O16PdPo7 (P-1, No. 2) was studied in DFT-HSE06, where its calculated band gap E_g equals 1.64 eV.
Pt3Te4 (P-3m1, No. 164) was studied in r²SCAN+D4, where its total magnetic moment per atom equals 0.00 μB/atom.
The (11-22) surface of DyNi4B (P6/mmm) (no spin) was studied in DFT-r2SCAN, where its work function Φ equals 4.05 eV.
Al2F3H3 (P1, No. 1) was studied in DFT-r2SCAN, where its total magnetic moment per atom equals 0.00 μB/atom.
Within DFT-r2SCAN, the (001) face of HfO4Sr2 (Pbam, No. 55) is found to have a surface energy per unit area of 1.10 J/m^2.
Within DFT-HSE06, hexagonal yttrium oxysulfide (P-3m1, No. 164) is found to have a calculated direct band gap of 4.39 eV and a calculated E_gap with SO coupling of 4.10 eV. When it is measured, the band gap is 4.7 eV.
Within r²SCAN with spin-orbit coupling, BBr3Mo8S16 (R32, No. 155) is found to have an electronic band gap E_g at the r²SCAN+SOC level of 1.24 eV.
SnONH (C2/m) was studied in HSE06+D3, where its calculated direct band gap equals 3.38 eV, its density ρ equals 5.64 g/cm³ and its decomposition energy (negative if stable) equals 58 meV atom⁻¹.